Calculated properties

When the La-Y-Sn compound La3YSn12 (P4/mmm, tetragonal) is calculated with DFT-r2SCAN, the La 5d PDOS per atom integrated over occupied states is 2.4, the La 5d-band center vs. E_F (occupied states) is -2.99 eV, the La 4f PDOS per atom integrated over occupied states is 0.2, the La 4f-band center vs. E_F (occupied states) is -1.19 eV, the Y 4d PDOS per atom integrated over occupied states is 2.2 and the Y 4d-band center vs. E_F (occupied states) is -2.87 eV.

We ran DFT-r2SCAN on the Ti-Co-Pt compound Ti11Co4Pt9 (P2/m, monoclinic) and found that its Ti 3d PDOS per atom integrated over occupied states is 2.9, its Ti 3d-band center vs. E_F (occupied states) is -2.34 eV, its Co 3d PDOS per atom integrated over occupied states is 7.9, its Co 3d-band center vs. E_F (occupied states) is -2.13 eV, its Pt 5d PDOS per atom integrated over occupied states is 8.9 and its Pt 5d-band center vs. E_F (occupied states) is -4.09 eV.

When the Ir-Au-Sn compound IrAuSn2 (P-3m1, trigonal) is calculated with DFT-r2SCAN, the Sn 5p PDOS per atom integrated over occupied states is 2.6 and the Sn 5p-band center vs. E_F (occupied states) is -3.70 eV.

When Zr2MnAl3 (R-3m) is calculated with DFT-r2SCAN, the Zr 4d PDOS per atom integrated over occupied states is 3.1, the Zr 4d-band center vs. E_F (occupied states) is -1.58 eV, the Mn 3d PDOS per atom integrated over occupied states is 5.6, the Mn 3d-band center vs. E_F (occupied states) is -2.73 eV, the Al 3p PDOS per atom integrated over occupied states is 2.4 and the Al 3p-band center vs. E_F (occupied states) is -3.13 eV.

When AlBa3Sb2O9 (P-3m1, trigonal) is calculated with DFT-r2SCAN, the Ba 5p PDOS per atom integrated over occupied states is 5.9, the Ba 5p-band center vs. E_F (occupied states) is -13.03 eV, the Al 3p PDOS per atom integrated over occupied states is 0.7, the Al 3p-band center vs. E_F (occupied states) is -6.53 eV, the Sb 5s PDOS per atom integrated over occupied states is 1.0 and the Sb 5s-band center vs. E_F (occupied states) is -9.30 eV.

We ran DFT-r2SCAN on Cr2NiPd9 (P4/mmm) and found that its Cr 3d PDOS per atom integrated over occupied states is 4.8, its Cr 3d-band center vs. E_F (occupied states) is -1.85 eV, its Ni 3d PDOS per atom integrated over occupied states is 8.7, its Ni 3d-band center vs. E_F (occupied states) is -1.89 eV, its Pd 4d PDOS per atom integrated over occupied states is 9.3 and its Pd 4d-band center vs. E_F (occupied states) is -2.83 eV.

When the Ba-Au-Ga compound Ba3Au4Ga2 (C2/m, monoclinic) is calculated with DFT-r2SCAN, the Ba 5p PDOS per atom integrated over occupied states is 6.0, the Ba 5p-band center vs. E_F (occupied states) is -13.83 eV, the Au 5d PDOS per atom integrated over occupied states is 9.7, the Au 5d-band center vs. E_F (occupied states) is -4.60 eV, the Ga 4s PDOS per atom integrated over occupied states is 1.6 and the Ga 4s-band center vs. E_F (occupied states) is -6.13 eV.

When GdRuSi (P4/nmm) is calculated with DFT-r2SCAN, the Si 3p PDOS per atom integrated over occupied states is 2.8 and the Si 3p-band center vs. E_F (occupied states) is -3.28 eV.

We ran DFT-r2SCAN on Pd2Ni2TiZrHfAs4 (Pm, monoclinic) and found that its Ni 3d PDOS per atom integrated over occupied states is 8.9, its Ni 3d-band center vs. E_F (occupied states) is -2.25 eV, its Pd 4d PDOS per atom integrated over occupied states is 9.2, its Pd 4d-band center vs. E_F (occupied states) is -3.74 eV, its As 4s PDOS per atom integrated over occupied states is 1.6 and its As 4s-band center vs. E_F (occupied states) is -12.12 eV.

When the Ba-Cu-In compound Ba3Cu2In9 (Immm, orthorhombic) is calculated with DFT-r2SCAN, the Ba 5p PDOS per atom integrated over occupied states is 5.9, the Ba 5p-band center vs. E_F (occupied states) is -13.80 eV, the Cu 3d PDOS per atom integrated over occupied states is 9.8, the Cu 3d-band center vs. E_F (occupied states) is -2.76 eV, the In 5s PDOS per atom integrated over occupied states is 1.2 and the In 5s-band center vs. E_F (occupied states) is -5.55 eV.

We ran r2SCAN+rVV10 on RbKTeSe4 (Cm) and found that its Rb 4p PDOS per atom integrated over occupied states is 6.0, its mean energy of the filled rubidium 4p states measured from the valence band edge is -10.82 eV, its K 3p PDOS per atom integrated over occupied states is 6.0, its mean energy of the filled potassium 3p states measured from the valence band edge is -13.86 eV, its Te 5s PDOS per atom integrated over occupied states is 1.9 and its mean energy of the filled tellurium 5s states measured from the valence band edge is -10.76 eV.

We ran DFT-r2SCAN on manganese uranium nitride (MnU2N3) (Immm, orthorhombic) and found that its N 2p PDOS per atom integrated over occupied states is 3.9 and its N 2p-band center vs. E_F (occupied states) is -4.38 eV.

We ran r2SCAN+U+rVV10 on CuRb2Br2Cl2 (Cmce, orthorhombic) and found that its Cl 3p PDOS per atom integrated over occupied states is 5.6 and its mean energy of the filled chlorine 3p states measured from the valence band edge is -2.02 eV.

We ran r2SCAN+U on VPO4·H2O (C2/c) and found that its O 2p PDOS per atom integrated over occupied states is 5.0 and its mean energy of the filled oxygen 2p states measured from the valence band edge is -4.55 eV.

When YbAtF (P4/nmm, tetragonal) is calculated with r2SCAN+rVV10, the F 2p PDOS per atom integrated over occupied states is 5.6 and the mean energy of the filled fluorine 2p states measured from the valence band edge is -8.65 eV.

When Hf2Ni3 (I4/mmm) is calculated with DFT-r2SCAN, the Hf 5d PDOS per atom integrated over occupied states is 3.2, the Hf 5d-band center vs. E_F (occupied states) is -2.71 eV, the Ni 3d PDOS per atom integrated over occupied states is 8.8 and the Ni 3d-band center vs. E_F (occupied states) is -2.12 eV.

We ran r2SCAN+rVV10 on C11H11Cl2N3O3 (P-1) and found that its C 2p PDOS per atom integrated over occupied states is 2.5, its mean energy of the filled carbon 2p states measured from the valence band edge is -5.70 eV, its H 1s PDOS per atom integrated over occupied states is 0.6, its mean energy of the filled hydrogen 1s states measured from the valence band edge is -5.88 eV, its O 2p PDOS per atom integrated over occupied states is 4.6 and its mean energy of the filled oxygen 2p states measured from the valence band edge is -3.41 eV.

When NaCl-type KH is calculated with DFT-r2SCAN, the K 3p PDOS per atom integrated over occupied states is 6.0, the mean energy of the filled potassium 3p states measured from the valence band edge is -12.86 eV, the H 1s PDOS per atom integrated over occupied states is 1.6 and the mean energy of the filled hydrogen 1s states measured from the valence band edge is -0.31 eV.

We ran DFT-r2SCAN on HfTi6In (Amm2) and found that its In 5p PDOS per atom integrated over occupied states is 2.8 and its In 5p-band center vs. E_F (occupied states) is -2.43 eV.

We ran r2SCAN+rVV10 on C10H6F2N4 (P-1, triclinic) and found that its C 2p PDOS per atom integrated over occupied states is 2.4, its mean energy of the filled carbon 2p states measured from the valence band edge is -6.28 eV, its H 1s PDOS per atom integrated over occupied states is 0.6, its mean energy of the filled hydrogen 1s states measured from the valence band edge is -6.60 eV, its N 2p PDOS per atom integrated over occupied states is 3.5 and its mean energy of the filled nitrogen 2p states measured from the valence band edge is -5.13 eV.

When Cr2Te4O11 (P21/c, monoclinic) is calculated with r2SCAN+U, the O 2p PDOS per atom integrated over occupied states is 5.0 and the mean energy of the filled oxygen 2p states measured from the valence band edge is -3.31 eV.

When the Zr-Bi compound Zr2Bi (Cmcm, orthorhombic) is calculated with DFT-r2SCAN, the Zr 4d PDOS per atom integrated over occupied states is 3.2, the Zr 4d-band center vs. E_F (occupied states) is -1.61 eV, the Bi 6s PDOS per atom integrated over occupied states is 1.6, the Bi 6s-band center vs. E_F (occupied states) is -11.72 eV, the Bi 6p PDOS per atom integrated over occupied states is 3.5 and the Bi 6p-band center vs. E_F (occupied states) is -3.54 eV.

When the Sr-Sn-Bi compound Sr3SnBi4 (Pmn21, orthorhombic) is calculated with r2SCAN+rVV10, the Sn 5s PDOS per atom integrated over occupied states is 1.7, the Sn 5s-band center vs. E_F (occupied states) is -6.57 eV, the Sn 5p PDOS per atom integrated over occupied states is 2.8, the Sn 5p-band center vs. E_F (occupied states) is -2.01 eV, the Bi 6s PDOS per atom integrated over occupied states is 1.9 and the Bi 6s-band center vs. E_F (occupied states) is -10.58 eV.

When C13H10O3S4 (P-1, triclinic) is calculated with r2SCAN+rVV10, the C 2p PDOS per atom integrated over occupied states is 2.5, the mean energy of the filled carbon 2p states measured from the valence band edge is -6.53 eV, the H 1s PDOS per atom integrated over occupied states is 0.6, the mean energy of the filled hydrogen 1s states measured from the valence band edge is -6.75 eV, the O 2p PDOS per atom integrated over occupied states is 4.3 and the mean energy of the filled oxygen 2p states measured from the valence band edge is -5.74 eV.